Calculated properties

r²SCAN predicts that triclinic Sc8O11 (P-1, triclinic) has a heat of formation of -3.70 eV/atom.
r²SCAN predicts that Ba2ScSbO6 (Fm-3m) has a heat of formation of -2.96 eV/atom.
r²SCAN predicts that rhombohedral Ra3Ho4O9 (R-3c, rhombohedral) (spin-paired calculation) has a heat of formation of -3.47 eV/atom.
GGA-PBEsol predicts that tetragonal Na2MgGeO4 (I-4, tetragonal) has a heat of formation of -2.04 eV/atom.
HSE06 gives monoclinic sodium antimonite (NaSbO2) (C2/c, monoclinic) a heat of formation of -1.48 eV/atom.
r²SCAN+rVV10 gives orthorhombic KCuS (Pnma, orthorhombic) a heat of formation of -0.82 eV/atom.
r²SCAN predicts that hexagonal SrZn2 (P6/mmm, hexagonal) has a heat of formation of -0.25 eV/atom.
r²SCAN predicts that triclinic Si2B3O4N3 (P1, triclinic) (spin-paired calculation) has a heat of formation of -2.16 eV/atom.
r²SCAN gives tetragonal ZrVSb (I4/mmm, tetragonal) a heat of formation of -0.54 eV/atom.
optB86b-vdW gives NaNbI2Cl6 (P-1) a heat of formation of -1.25 eV/atom.
r²SCAN gives orthorhombic TaNb2MoCo2 (Fmm2, orthorhombic) a heat of formation of -0.07 eV/atom.
r²SCAN+D4 predicts that NH4GeBr3 (R3m) has a heat of formation of -0.57 eV/atom.
r²SCAN+rVV10 gives Sn3SeI2Br2 (P-3m1) a heat of formation of -0.59 eV/atom.
r²SCAN predicts that cubic K2Pb2O3 (I2_13, cubic) has a heat of formation of -1.42 eV/atom.
r²SCAN gives tetragonal BeZnSn2Sb4 (I-4, tetragonal) a heat of formation of -0.07 eV/atom.
r²SCAN gives rhombohedral K3TbF6 (R3, rhombohedral) a heat of formation of -3.57 eV/atom.